Computed values

We ran MS-B86bl on NbV8Mo (space group C2/m) and found that its electronic DOS in a window of about ±0.2 eV centered on the Fermi energy is 1.409 states/eV per atom.
When ScAg2O4 (space group I41/a) is calculated with LDA (remark: doubtful: the average over energy may be far from the value at the Fermi level itself, and can even change the other way), the electronic DOS in a window of about ±0.4 eV centered on the Fermi energy is 0.511 states/eV per atom.
When Ir7Hg (space group Fm-3m) is calculated with SG4, the VRH shear modulus G is 168.2 GPa, the Hill-averaged Young's modulus is 433.7 GPa, the C11 is 507.1 GPa, the C12 is 261.6 GPa, the C44 is 207.6 GPa and the Poisson's ratio (Voigt–Reuss–Hill average) is 0.289.
We ran GGA-PBEsol on Hf3Pb3C4Ge2 (space group Pmm2) and found that its electronic DOS in a window of about ±0.4 eV centered on the Fermi energy is 0.434 states/eV per atom.